| crystal | symmetry | system | functional | remark | on-site force constant of B (softest direction) [eV/Å²] | on-site force constant of B (intermediate direction) [eV/Å²] | on-site force constant of B (stiffest direction) [eV/Å²] |
|---|---|---|---|---|---|---|---|
| zinc blende GaP | F-43m | boron interstitial defect, charge +1 | DFT-PBEsol | from a small supercell, whose images affect the defect strongly | 4.6 | 16.8 | 25.7 |
| rutile GeO2 | P42/mnm | boron interstitial defect, charge +3 | hybrid DFT (HSE06) | - | 25.7 | 34.5 | 34.5 |
| α-Ga2O3 | R-3c | boron substitutional on gallium, charge +4, B relaxed off the site | hybrid DFT (HSE06) | rough, as an atom is too loosely held to be harmonic | 18.0 | 34.3 | 44.3 |